{"formula": "dimerized Si(100)-(2×1) surface saturated with one H atom per dimer atom", "case": "reaction Si-H* + Hf(NEtMe)4 → Si-NEtMe* + HfH(NEtMe)3 (Hf(NEtMe)4 = tetrakis(ethylmethylamido)hafnium), lateral cell area: 1.18 nm²", "xc": "r²SCAN+rVV10", "remark": "this method missed its lab check on barriers; a higher saddle may lie on the way; an unconfirmed saddle; crowded by its periodic images", "activation barrier from the adsorbed state [eV]": 1.01, "ΔE‡ relative to the separated reactants [eV]": 0.22}
{"formula": "methyl-functionalized amorphous SiO2 (model of SiOCH) with 2.8 Si-CH3/nm² and 1.4 OH/nm²", "case": "reaction OH* + MeSH → SMe* + H2O (MeSH = methanethiol), lateral cell area: 1.45 nm²", "xc": "r²SCAN+rVV10", "remark": "this method missed its lab check on barriers; one patch of a glass that a learned potential made; the slab may have a lower form", "activation barrier from the adsorbed state [eV]": 1.60, "ΔE‡ relative to the separated reactants [eV]": 1.05}
{"formula": "clean Si(001)-2×1 with its top two layers of Ge", "case": "reaction Ge2H6(g) → GeH3* + GeH3* (dissociative adsorption; the two halves go to facing atoms of two dimer rows) at whichever two nearby dimer atoms give the lowest path (bare Ge and bare Ge), 2.36 nm² slab cell", "xc": "RPBE//r²SCAN+rVV10", "remark": "r2SCAN+rVV10 missed its lab check on barriers", "activation energy from the adsorbed state [eV]": 0.87, "ΔETS with reactants at infinite separation as reference [eV]": 1.05, "reverse reaction barrier [eV]": 1.48, "overall kinetic barrier (largest cumulative energy climb between any state and a later one) [eV]": 1.05}
{"formula": "β-Si3N4(0001) with 6.0 OH and 6.0 NH per nm²", "case": "reaction MoF6 → MoF5* + F* (opening one of the surface's Si-N bonds), 1.50 nm² cell", "xc": "r²SCAN+rVV10", "remark": "this method missed its lab check on barriers; a lower path may exist; includes a surface proton's move; other bonds change too; the slab has a lower form", "activation barrier from the adsorbed state [eV]": 2.85}